Simulation summary

With HISS, we obtain for Auᵢ in wurtzite gallium nitride (P6₃mc) (spin state with total moment 0 μB for defect charge +1 and 1 μB for defect charge 0, metastable form of the defect at charge +1) (remark: from an extrapolated curve; such values missed their lab check) a reorganization energy in charge state 0, from the optimized geometry of charge state +1 of 1.30 eV and a Huang–Rhys factor in charge state 0, starting from the geometry of charge state +1 of 54.